Q: What does r2SCAN+rVV10//rev-vdW-DF2 give for H₂/Al-terminated Al₃Ta(110) with an C precoverage of 10.0 nm⁻² (1.4 nm² cell) (remark: the same calculation in rev-vdW-DF2 missed its lab check on clean surfaces; the surface itself rearranges; the layer rearranges into a lower form than its reference; may include a further rebuilding of the surface)?
A: The adsorption energy ΔE_ads (exothermic negative) is -0.05 eV and the adsorption energy penalty vs. the clean surface (positive = weaker binding) is 0.01 eV.

Task: estimate the r²SCAN result for an O atom (bonded to 1 Ga and 2 Zn; 3.95 Å from the defect) at an O vacancy (charge +2; the missing O was bonded to 1 Ga and 3 Zn; nearest metals Zn at 2.2 Å, Ga at 2.3 Å, Zn at 2.5 Å, Zn at 2.6 Å and Ga at 3.1 Å) in a-In–Ga–Zn–O with cation ratio In:Ga:Zn = 1:3:6 (remark: not checked against measurements; a learned potential made the glass; includes a lasting rearrangement of the glass; without the cell's charged background, about 0.2 eV higher per unit of positive charge; with the core hole its sign may differ).
Answer: O 1s BE shift (initial state only) vs. mean O BE of the defect-free film -0.37 eV and initial-state O 1s core-level binding energy shift relative to the same atom in the defect-free structure -0.42 eV

Q: What does rev-vdW-DF2//r2SCAN+rVV10 give for the reaction NH2* → NH2(g) (desorption of a radical) at a surface Si atom on otherwise H-terminated 3C-SiC(001)-(2×1) surface (a neighbouring Si bears H, 1.52 nm² cell) (remark: not checked against measurements)?
A: The desorption energy is 4.19 eV.

Q: What does r2SCAN-D4//ωB97X-D3(BJ) give for the gas-phase protolysis Sn(CH3O)2(CH3)2 + CH3OH → Sn(CH3O)3(CH3) + CH4?
A: The enthalpy change from reactants to products at 298 K is -49.4 kJ/mol.